Calculations on Ca₇B₂ (P31m, No. 157) with DFT (r2SCAN) yield a density of 1.58 g/cm³, an energy above competing phases of 104 meV/atom, a cohesive energy of 3.02 eV/atom and a states at Fermi level of 0.45 per eV per atom.
With DFT (r2SCAN), we obtain for Sc₂Co₃Ni₅ (C2/m, No. 12) an energy of formation of -0.25 eV per atom.
Calculations on LuAl₃O₆ (C2/c, No. 15) with PET-MAD, harmonic, on a structure that the potential relaxed and DFT didn't yield a lowest optical phonon at Γ (negative if imaginary) by a learned potential of 92 cm⁻¹, a highest phonon at Γ without the LO shift by a learned potential of 876 cm⁻¹, a lowest phonon among the waves that double the cell (negative if imaginary) by a learned potential of 71 cm⁻¹, a most imaginary phonon (negative, or 0 if there is none) by a learned potential of 0 cm⁻¹, a top of the phonon spectrum by a learned potential of 927 cm⁻¹ and a mean phonon frequency by a learned potential of 443 cm⁻¹.
With DFT (r2SCAN), we obtain for YGaMoO₆ (P2₁/c, No. 14) a volume of 12.4 Å³ per atom.